At the transition-state theory on ωB97M-V//r2SCAN+rVV10 level, bis(cyclopentadienyl)dihydridomolybdenum adsorbed on a full inhibitor layer of (dimethylamino)trimethylsilane (bound by SiMe3(NMe2) + H* → SiC3H9* + C2H7N; 2.8 per nm²) on a-SiO₂ (4.1 OH/nm²) (in-plane cell area 1.45 nm²) (remark: not checked against measurements; one patch of a glass that a learned potential made; the slab has a lower form; with estimated vibrations) shows an E_a(molecular desorption, 250 °C) in the Arrhenius rate law of 0.60 eV, a log10 of the rate coefficient for molecular desorption in s⁻¹ at 150 °C of 9.8, a log10 of the rate coefficient for molecular desorption in s⁻¹ at 250 °C of 11.2 and a log10 of the rate coefficient for molecular desorption in s⁻¹ at 350 °C of 12.1.
According to transition-state theory on r2SCAN+rVV10, tricarbonyl(trimethylenemethane)ruthenium adsorbed on a full inhibitor layer of acetylacetone (enol) (bound by Hacac + NH2* → C5H7O2* + NH3; 3.4 per nm²), less one molecule per cell, on amorphous Si₃N₄ surface with 4.3 NH₂ nm⁻² and 4.3 NH nm⁻² (in-plane cell area 1.16 nm²) (remark: not checked against measurements; one patch of a glass that a learned potential made; the slab has a lower form; with estimated vibrations) has an E_a(molecular desorption, 250 °C) in the Arrhenius rate law of 0.55 eV, a log10(A_des / s⁻¹) for molecular desorption at 250 °C of 17.6, a log10 of the rate coefficient for molecular desorption in s⁻¹ at 150 °C of 11.0 and a log10 of the rate coefficient for molecular desorption in s⁻¹ at 250 °C of 12.3.
According to transition-state theory on r2SCAN+rVV10, tetrakis(dimethylamido)hafnium adsorbed on a full inhibitor layer of (diethylamino)trimethylsilane (bound by SiMe3(NEt2) → SiC7H18N* + ½ H2; 2.0 per nm²) on clean tungsten (110) surface (in-plane cell area 1.48 nm²) (remark: not checked against measurements; with estimated vibrations) has an E_a(molecular desorption, 250 °C) in the Arrhenius rate law of 0.73 eV, a log10(A_des / s⁻¹) for molecular desorption at 250 °C of 19.1, a log10 of the rate coefficient for molecular desorption in s⁻¹ at 150 °C of 10.4 and a log10 of the rate coefficient for molecular desorption in s⁻¹ at 250 °C of 12.1.
According to transition-state theory on r2SCAN+rVV10, bis(cyclopentadienyl)ruthenium adsorbed on a full inhibitor layer of (dimethylamino)trimethylsilane (bound by SiMe3(NMe2) → SiC5H14N* + ½ H2; 1.9 per nm²) on bare Ru(0001) (1.57 nm² cell) (remark: not checked against measurements; with estimated vibrations) has an E_a(molecular desorption, 250 °C) in the Arrhenius rate law of 0.44 eV, a log10(A_des / s⁻¹) for molecular desorption at 250 °C of 16.3, a log10 of the rate coefficient for molecular desorption in s⁻¹ at 150 °C of 11.0, a log10 of the rate coefficient for molecular desorption in s⁻¹ at 250 °C of 12.0 and a log10 of the rate coefficient for molecular desorption in s⁻¹ at 350 °C of 12.7.
According to transition-state theory on HSE06-D3(BJ)//r2SCAN+rVV10, BCl3 adsorbed on a-Al₂O₃ (7.2 OH/nm²) (in-plane cell area 1.11 nm²) (remark: not checked against measurements; includes a surface proton's move; one patch of a glass that a learned potential made; the slab has a lower form) has an E_a(molecular desorption, 250 °C) in the Arrhenius rate law of 1.81 eV, a log10 of the rate coefficient for molecular desorption in s⁻¹ at 150 °C of -4.4, a log10 of the rate coefficient for molecular desorption in s⁻¹ at 250 °C of -0.2, a log10 of the rate coefficient for molecular desorption in s⁻¹ at 350 °C of 2.6 and a log10 of the rate coefficient for molecular desorption in s⁻¹ at 450 °C of 4.5.